Computed values

Al6P5As (C222), +2.4% uniaxial strain along [010] by DFT (r2SCAN) → a 5.464 Å, lattice constant b 16.91 Å, c-axis length 5.464 Å, density ρ 2.577 g/cc, average nearest-neighbour interatomic distance 2.385 Å, min. Al–1NN distance 2.379 Å
vanadium(IV) telluride (P-3m1) by rVV10 → a 3.753 Å, c-axis length 6.541 Å, density ρ 6.373 g/cc, average nearest-neighbour interatomic distance 2.742 Å, min. Te–1NN distance 2.742 Å, distance from tellurium to the furthest atom in its first coordination sphere 2.742 Å; vs lab value: a = 3.689, c = 6.405 Å (CdI2 type)
LaAuSn (P63mc) by DFT (r2SCAN) → volume per atom 26.4 Å³ per atom
LiLaS2 (R3m) by HSE06+BSE (remark: doubtful) → E_b (lowest direct exciton) 0.364 eV, lowest optically allowed excitonic transition energy 2.858 eV, n(589 nm) with excitonic effects 2.626
Pd2Ag2Al (I4/mmm), shear strain of +3% between the [100] and [001] directions by EAM (force field) (remark: without LO-TO splitting) → highest Γ-point phonon frequency 285 cm^-1
Cs2ZnPbCl6 (Fm-3m) by PBEsol+D3(BJ) → hole eff. mass (directional harmonic avg.) 0.716 m0
SrTiF5 (C2/c), at 3 GPa by r²SCANh → volume per atom 14.7 Å³ per atom
CdZn3W4O16 (P2), on the lattice of MgZn3W4O16 by DFT (r2SCAN) (remark: without LO-TO splitting) → highest Γ-point phonon frequency 923 cm^-1